Compound & Space group & Method & Result \\
\hline
PS$_{5}$Zr$_{4}$ & No. 12 & r²SCAN & shear modulus 46.9 GPa; Young's modulus 117 GPa; Poisson ratio 0.25; density 4.36 g/cm³; hydrostatic bulk modulus 73.6 GPa; universal anisotropy index 0.87 \\
AuCl$_{6}$MnRb & No. 5 & r²SCAN+U+rVV10 shifted to the HSE06 gap & refractive index at 589 nm (at 39° from a) 1.72; refractive index at 589 nm (at 47° from c) 2.09; refractive index at 589 nm (along b) 2.48 \\
BiF$_{5}$Zn & No. 14 & r²SCAN & electron effective mass 0.77 electron masses \\
La3Mg7Ga4 & C2/m & r²SCAN & electrons per atom (filled shells, Ga 4p) 3.2; band centre from the Fermi level (filled shells, Ga 4p) -1.70 eV \\
Br$_{4}$PbSn & No. 10 & r²SCAN+SOC & r2SCAN gap with the coupling 2.00 eV \\
CaRuSn & No. 129 & r²SCAN & volume 23.7 Å³ per atom \\
Ag$_{3}$Ca$_{2}$GaGe$_{4}$ & No. 115 & r²SCAN & unscreened plasma energy of free electrons 4.61 eV; least unscreened plasma energy over polarisations 1.74 eV; lowest plasmon 13.58 eV; sunlight absorbed by an opaque piece 42 %; daylight through a 10 nm film 25 %; width of hyperbolic range 0.05 eV \\
AuBr$_{6}$Ce & No. 12 & r²SCAN+rVV10 & hole mass (along c) 0.88 m_e; hole mass (along b) 1.9 m_e \\
Cl$_{18}$La$_{5}$Na$_{3}$ & No. 174 & r²SCAN+rVV10 & hole mass (in the ab plane) 11 m_e; hole mass (along c) 5.3 m_e \\
F$_{5}$GaMn & No. 15 & r²SCAN+U & elastic constant (C46) -2.9 GPa \\
Li$_{3}$Sc$_{3}$Se$_{8}$U & No. 166 & r²SCAN & electron mass (in the ab plane) 1.8 m_e \\
CoF$_{6}$Rb$_{3}$ & No. 2 & r²SCAN+U & volume 18.2 Å³ per atom \\